Computed values

Crystal & Symmetry & Case & Method & Remark & Result \\
\hline
ordered Mg0.25Zn0.75Se0.5Te0.5 & P3m1, No. 156 & antimony-on-zinc substitution (next to 1 Se and 3 Te), 1 in every 12 substituted & optB86b-vdW & doubtful & net spin magnetization integrated over the cell 0.446 μB; largest local magnetic moment (spin contribution) 0.093 μB \\
UH2O4 & Cmce, No. 64 & nitrogen-on-oxygen substitution (2-fold site), 1 in every 24 substituted & DFT (PBEsol) & - & net spin magnetization integrated over the cell 1 μB \\